Formula	Theory	Smallest bond length between C of the adsorbate and W of the surface [Å]	Internal C-H bond length of the adsorbate [Å]	C–C bond length in the adsorbate [Å]
C2H2 on W(110)	rev-vdW-DF2	2.15	1.10	1.44